Computed values

compound; case; functional; remark; r(Si_attacked–Cl_molecule) [Å]
hydrogenated a-SiCN containing 21 atom % H (Si₄₆N₃₂C₂₆H₂₈ supercell); reaction Si-H + HCl → Si-Cl + H2 of one molecule with one Si-H bond, at one 1.5 Å bond picked as typical, with the attacked Si bonded to H at 1.50, C at 1.78, C at 1.82 and C at 1.97 Å, and the leaving H to 1 Si, in the product; r2SCAN+rVV10; the glass is a bond-switching model; 2.12